Simulation summary

Calculations on a Rh substitutional on Mg (site 1 of 2) in Mg₂SiO₄ [P3̄m1] (1 out of 12) with DFT (PBEsol) yield a substitution energy of 6.72 eV. Calculations on a Re substitutional on Ta in hexagonal TaSi₂ (1 out of 18) with DFT-LDA yield a density of states within about 0.4 eV of the Fermi level of 0.293 states/eV per atom. With EV93, we obtain for the V-Rh-Pt compound VRh₄Pt₄ [I4/mmm] a density of states within about 0.2 eV of the Fermi level of 0.874 states/eV per atom. With DFT-LDA, we obtain for a Zr substitutional on Ta in tantalum phosphide TaP [I4₁md] (1 out of 18) a calculated gap between filled and empty levels of 0.000 eV. With r²SCAN+rVV10+SOC, we obtain for a (001)-oriented surface of TlAt [Fm3̄m] (film thickness 7.0 Å) a surface energy of 0.17 J/m2. With optB86b-vdW, we obtain for a (110)-oriented surface of Y-Rh-Pd-Zn compound YRhPdZn [F4̄3m] (film thickness 9.1 Å) (remark: doubtful) a density of states within about 0.2 eV of the Fermi level of 0.485 states/eV per atom. Calculations on a W substitutional on As in Ag₃AsO₄ [P4̄3n] (1 out of 4) with r²SCAN+SOC yield a substitution energy of -2.57 eV. With r2SCAN meta-GGA, we obtain for In₂B₄SbAs₅ [Cm] a formation energy of 0.14 eV/atom. With DFT-LDA, we obtain for Y3Rh2In [P4/mmm] a density of states within about 0.2 eV of the Fermi level of 0.570 states/eV per atom. Calculations on a (101)-oriented slab of Cu-Al compound Cu₂Al₅ (roughly 8 Å in thickness, outermost Cu sites occupied by Ni) with HSE06 hybrid DFT yield a calculated band gap of 0.00 eV. With DD-RSH-CAM, we obtain for the cesium cobalt chloride Cs₃CoCl₅ [I4/mcm] a calculated widest gap near the Fermi level of 7.819 eV, a calculated gap between filled and empty levels of 7.819 eV and a largest spin moment on one atom of 2.786 μB. In the lab, it shows an ordered moment of 3.2 μB (tetragonal, for Co, neutron diffraction). Calculations on a Cd substitutional on Zn (site 1 of 4) in ordered Mg₀.₅Zn₀.₅Se [Cm] (1 out of 8) with mBEEF (remark: doubtful: it includes the strain energy of another functional's geometry) yield a substitution energy of 0.14 eV. With r²SCAN+D3(BJ), we obtain for a neutral Te antisite on the S site (site 2 of 4) in Mo₄S₄SeTe₃ [Cm] (24 atoms/cell) a largest shift of a host atom of 0.154 Å. Calculations on a (100)-oriented surface of tantalum niobium silicide TaNb₂Si₂ [P4/mbm] (film thickness 13.4 Å) with r²SCAN+SOC (remark: doubtful: it includes the strain energy of another functional's geometry) yield a surface energy of 2.59 J/m2. With r²SCAN+SOC, we obtain for a (112̄0)-oriented surface of Ti₄SiC₂Sb [P6̄m2] (film thickness 4.7 Å) (remark: doubtful: it includes the strain energy of another functional's geometry) a surface energy of 2.01 J/m2. Calculations on the iron aluminum germanide Fe₇Al₄Ge₆ [Im3̄m] with DFT (PBEsol) yield a lattice constant a of 7.626 Å.